First-principles data

With LDA (VWN), we obtain for NbNiCuAl (P63mc) an average DOS within approximately ±0.2 eV of the Fermi level of 0.532 states/eV per atom.

With HSE06, we obtain for In3Al4As7 (R3m, #160) a formation energy per atom of -0.49 eV atom⁻¹.

With HSE06, we obtain for Sn3Ge2 (Imm2, #44) (at 2 GPa) a cell volume per atom of 29.0 Å³/atom.

With r2SCAN, we obtain for InGa5NPSb4 (Pmm2, #25) a D_calc of 5.603 g/cc, an average nearest-neighbor distance of 2.344 Å, an a-axis lattice constant of 4.138 Å, a unit cell dimension b of 12.34 Å, a c-axis lattice parameter of 5.778 Å and an average In nearest-neighbor distance of 2.344 Å.

With r2SCAN, we obtain for Ga5N3As2 (R3m, #160) a D_calc of 5.804 g/cc, an average nearest-neighbor distance of 2.067 Å, an a-axis lattice constant of 3.501 Å, a c-axis lattice parameter of 43.69 Å and an average distance from the As site to its 4 nearest neighbors of 2.337 Å.

Calculations on RbNa2H3 (Immm) with LDA yield a Θ_D (elastic) of 332.0 K.

Calculations on LuCoH6 (R-3m, #166) (on the lattice of LaCoH6) with r2SCAN yield an average nearest-neighbor distance of 1.644 Å and an average distance from the Lu site to its 12 nearest neighbors of 2.491 Å.

Calculations on BaAg2Sn (R-3m) with r²SCAN+SOC yield a cell volume per atom of 28.6 Å³/atom.